First-principles data

CCO(ads) → CO(ads) + C(ads) on Ru(10-11) / optB88-vdW//rev-vdW-DF2 (remark: the same calculation in rev-vdW-DF2 missed its lab check) / activation energy (Ea) relative to the adsorbed reactant state 0.61 eV
gas-phase reaction IrH(PF3)⁻ → IrH + PF3⁻ / ωB97M-V//ωB97X-D3(BJ) (remark: not checked against measurements; unsure, as CCSD(T) disagrees; includes a large, rough spin-orbit shift) / fragmentation energy at 0 K 4.72 eV
P21/c-phase Hf0.5Zr0.5O2 with 6.25% of cation sites Gd, 3.12% of cation sites Ge and 1.56% of O sites vacant to compensate charge, fully relaxed, single Zr15Hf14Gd2GeO63 SQS / r2SCAN meta-GGA (remark: not checked against measurements) / shortest axis of the pseudocubic unit cell 5.170 Å / intermediate pseudocubic lattice parameter 5.216 Å / longest cell edge in the pseudocubic setting 5.334 Å
a-HfO2 (6.7 OH/nm²), reaction O-H* + Hf(NMe2)4 → O-Hf(NMe2)3* + HNMe2 (Hf(NMe2)4 = tetrakis(dimethylamido)hafnium) at a full inhibitor layer of pivalic acid (bound by tBuCOOH + OH* → C5H9O2* + H2O; 3.3 per nm²), in-plane cell area 1.19 nm² / r2SCAN+rVV10 (remark: a surface atom is drawn up, over an unknown barrier; an unconfirmed saddle; one patch of a glass that a learned potential made) / transition-state H–N distance (reacting atoms) 1.50 Å / transition-state Hf–O distance (reacting atoms) 2.33 Å / transition-state O–H distance (reacting atoms) 1.09 Å / transition-state Hf–N distance (reacting atoms) 2.23 Å